| Formula | Symmetry | Case | Functional | Remark | Result |
|---|---|---|---|---|---|
| PtSe6SnTi | P312 | external pressure of 3 GPa | optB88-vdW | without LO-TO splitting | top zone-centre optical mode 228 1/cm |
| AsSiTi6 | Pm-3 | - | HSE06 | - | calculated VBM–CBM gap 0.00 eV |
| Si7Sn | Amm2 | +2.25% [001] uniaxial strain, lateral dimensions fixed | B3PW91 | - | calculated VBM–CBM gap 1.21 eV |
| MgAg2SnSe3Te | Cm | - | PET-OMat-S (machine-learned potential) | - | formation energy from the elements -0.45 eV per atom |
| CrRbS2 | R3m | under biaxial strain of +2% in the (10-10) plane | LDA | - | volume 20.5 Å³ per atom |
| GaSiZn4 | Pmmm | - | PBEsol | - | volume 14.9 Å³ per atom |
| AgCl7Cs2 | I4/mmm | - | LDA | - | incompressibility 27 GPa |
| BaCaTe3Zn | Cmcm | - | PBEsol | - | orientationally averaged electronic relative permittivity ε_r,∞ 7.658; long-wavelength index of refraction (isotropic average) 2.767 |